DFT results

Compound & Symmetry & Case & Theory & DOS near E$_{F}$ (about ±0.2 eV) [states/eV per atom] \\
\hline
Zn$_{3}$Lu$_{4}$Ga & P4/mmm, No. 123 & using the Mg$_{3}$Lu$_{4}$Ga cell parameters & DFT-r2SCAN & 0.600 \\